First-principles data

Calculations on neutral Mg on the Si site (MgSi) in monoclinic Cu2LaMgSi2 in C2/m, No. 12 (supercell size: 24 atoms, reference: pure elements) with DFT (PBEsol) (remark: doubtful: it relaxed to a cell whose proportions differ from the given one's by over 8%) yield an E_form of 1.51 eV. Calculations on a neutral Mg vacancy (VMg) in rhombohedral Ti2MgC in R-3m, No. 166 (supercell size: 28 atoms, reference: pure elements) with PET-OMat-S (machine-learned potential) yield an E_form of 1.50 eV. With PET-MAD-S 1.6 (machine-learned potential), we obtain for neutral Ga on the Ru site (GaRu) (14-fold site) in rhombohedral GaRu4Zr3 in R-3m, No. 166 (supercell size: 32 atoms, reference: pure elements) an E_form of 0.43 eV. Calculations on the neutral Se self-interstitial (Se_{i}) in monoclinic SnHf2Se6 in C2/m, No. 12 (supercell size: 27 atoms, reference: pure elements) with DFT-LDA (remark: doubtful: it includes the strain energy of another functional's geometry) yield an E_form of 0.94 eV.